Formula, Symmetry, Case, Theory, Remark, Result
dissociation of adsorbed SiH2I2 into adsorbed SiH2I and I on CO-precovered Co/Si-terminated CoSi(100) (3.4 CO/nm²), -, 1.17 nm² cell, harmonic transition-state theory on r2SCAN+rVV10//rev-vdW-DF2, the same calculation in rev-vdW-DF2 missed its lab check on clean surfaces' barriers; an adsorbed state may be short-lived; the slab's lower magnetic state isn't used, log10 k_f(200 °C) in s⁻¹ 7.4; log10 k_f(300 °C) in s⁻¹ 8.3; log10 k_f(400 °C) in s⁻¹ 9.0
"(Bi, Sc) co-substituted perovskite CaTiO3 (2 Bi on Ca sites and 2 Sc on Ti sites per 8 formula units)", -, "one quasi-random cell, stress-free, space group P1, pseudocubic axes a ≤ b ≤ c", PBEsol on r2SCAN+rVV10 geometries, not checked against measurements, average titanium Born charge along a 6.45 e; average Born dynamical charge of Ti along b 6.17 e; average c-axis Born charge of titanium 6.24 e; average scandium Born charge along a 3.99 e; average Born dynamical charge of Sc along b 4.53 e; average c-axis Born charge of scandium 4.58 e
gaseous BH3(CO), -, name: carbonyltrihydridoboron, G0W0@ωB97X-D3(BJ)//ωB97X-D3(BJ), -, "binding energy of occupied level 1, counted from the highest, with levels of like energy grouped 12.4 eV; binding energy of occupied level 2, counted from the highest, with levels of like energy grouped 14.2 eV; binding energy of occupied level 3, counted from the highest, with levels of like energy grouped 17.7 eV; binding energy of occupied level 4, counted from the highest, with levels of like energy grouped 19.3 eV"
transition state 1 in the aqueous-phase Ta–O scission of the Ta2O5 model cluster TaO(OH)2-OTaO(OH)2 by HF, -, "3 further explicit waters, etchant at 1 mol/L, a path on which the metal first binds the new group; at this point: Ta-F forms", ωB97M-V/SMD//B3LYP-D4, -, Ta–O(leaving group) Wiberg bond index 0.74; Ta-F WBO (bond being formed) 0.05
bare (100) surface of TiC, -, "ordered monolayer of the carboxylic acid C5H10O2 (R-COOH → RCOO* + ½ H2, R = butyl), 5.36 molecules per nm², 1 per cell", rev-vdW-DF2, -, total number of gauche linkages in the tails 0 per cell; average number of bonds to the surface 2 per molecule; mean molecule–substrate oxygen–titanium bond distance 2.06 Å
amorphous In-Zn oxide (In:Zn = 5:1), -, "O atom (neighbours Zn at 1.97 Å (which has 4 O), In at 2.07 Å (6 O), In at 2.14 Å (5 O); 2.97 Å from the defect) at interstitial H (charge -1; as H on metal; nearest metals In at 1.8 Å, In at 1.9 Å, In at 3.0 Å, In at 3.5 Å and Zn at 3.6 Å)", HSE06 on r2SCAN geometries, such values missed their lab check; a learned potential made the glass; usually not the lowest form at this charge, ¹⁷O C_Q 3.06 MHz; asymmetry parameter η of the electric field gradient tensor 0.14
amorphous TiSi2O6 network, -, "one He atom, at one cell's bottleneck, in a ring of 3 Ti, 3 Si and 6 O atoms, centred 2.24 Å from the nearest atom of the undisturbed glass, closest contact He to O 2.38 Å", r2SCAN on r2SCAN+rVV10 geometries, not checked against measurements; a learned potential made the glass, "permeation barrier (highest point on the lowest-barrier path through the glass, relative to the free gas) 0.32 eV; E_TS − E_min for diffusion (TS: highest point of the easiest path through the glass, min: lowest-energy site) 0.33 eV"
amorphous SiO2 with 4.1 OH per nm², -, "band of the symmetric C-H stretch of CH2 bonded to two C (mixed with the symmetric C-H stretch of CH3 bonded to C; one mode per cell) at the reacting site after the step O-H* + O-Si(nPr)Cl2* → (O)2Si(nPr)Cl* + HCl (earlier: Si(nPr)Cl3 binds at O-H and loses Cl as HCl), 1.5 nm² cell", rev-vdW-DF2, "one small patch, and a learned potential made the glass; the product may have lower forms", avg. bond length (stretching bonds) 1.104 Å
bare GaN(10-10), -, "ordered monolayer of the carboxylic acid C19H38O2 (R-COOH → RCOO* + H*, R = octadecyl, H* on a surface anion)", BEEF-vdW on rev-vdW-DF2 geometries, this kind of calculation missed its lab check, "packing density with the lowest energy per molecule among 2.43, 3.04 and 4.06 3.04 molecules/nm²"
"Si(110), with one F on each top Si atom", -, "etch step (*Si)SiF3 + F2(g) → *SiF + SiF4(g) (F2 breaking the last Si-Si back bond; once the site has reacted with 2 F2), 1.25 nm² cell", r2SCAN+rVV10, may include the relief of strain in an etched pit, "dipole moment change Δμ_z per cell (z pointing out of the surface, after minus before the step, any volatile product removed) -0.02 e Å"
hydrogen in-diffusion at Cu(100), -, "the most weakly bound atom of an adsorbed layer of 15.4 H atoms/nm² (9 per cell), with the others left on the surface, from its most stable site up to 2.15 Å deep to that 2.15 to 4.3 Å deep, no tunneling", RPBE + harmonic transition-state theory on rescaled rev-vdW-DF2 geometries and vibrations, "not checked against measurements; a host atom moved far off its site; metastable, as a structure with another adatom moved lies lower; the saddle leads to a state with another adatom moved", log10 k (k in s⁻¹) at 200 °C 5.0; log10 k (k in s⁻¹) at 300 °C 6.4; log10 k (k in s⁻¹) at 400 °C 7.3
intermediate minimum on the potential energy surface for the gas-phase ligand exchange TiHI3 + BH3 → TiH2I2 + BH2I, -, "singlet, with both the old and the new bonds", PBE0-D3(BJ)//ωB97X-D3(BJ), not checked against measurements, ΔH_298 with respect to the isolated reactants -120.1 kJ mol⁻¹
Mo, Im-3m, "ordered alloy with Ca substituting for 1 of 16 Mo atoms, neutral Mo15Ca cell of symmetry Pm-3m, in tension along [100], other stresses relaxed", r2SCAN meta-GGA, -, true stress in tension at 15% strain 25.0 GPa
hydroxylated (111) surface of bixbyite-type Y2O3 with a bridging OH coverage of 3.1 nm⁻², -, "surface Y atom (bonded to 5 O, and to O of the adsorbate; 1.5 Å below the adsorbate-free surface's top heavy atom; one of 2 alike) beside reacted hexafluoroacetylacetone (enol) (split into C5HF6O2 (on Y) and H (on O)), coverage 0.52 per nm²", r2SCAN ΔSCF on r2SCAN+rVV10 geometries, "its lab check passed, but had no case like this; its calibration, in a metal, may not carry over; other products may be lower; less sure for a transition metal in a compound", binding energy E_b of the yttrium 3d5/2 level with respect to the vacuum level of the surface without adsorbates (calibrated to one measured line) 160.25 eV
splitting of Si(OSiH3)3-OSiH3 (model cluster for SiO2) at its Si–O bond by aqueous HF with two etchant molecules taking part, -, "3 further explicit waters, etchant at 1 mol/L, its parts already together, associative path", LC-ωPBE-D3(BJ)/SMD//B3LYP-D4, this method missed its lab check, largest free energy barrier at 25 °C measured from the reactants or any preceding minimum 71.2 kJ mol⁻¹; log10 of the Eyring rate constant per bond (s⁻¹) at 25 °C and 1 M preassociated etchant 0.3
Pt2Si, I4/mmm, "free-standing 0.66 nm thick (101) film, 6 atomic layers, both faces Pt-terminated and cut 0.82 Å above the next Si layer, 300 K, current along [010]", PBEsol + non-self-consistent spin-orbit coupling on rescaled r2SCAN geometries, not checked against measurements, "ballistic electrical conductance per unit transverse length 4.11 G₀/nm; Sharvin conductance per unit area 0.486 ×10¹⁵ S/m²; (G_bal/A)/(G_bal/A)_bulk 1.01; relative conductivity σ/σ_bulk (constant-τ approximation, same τ for both) 0.860"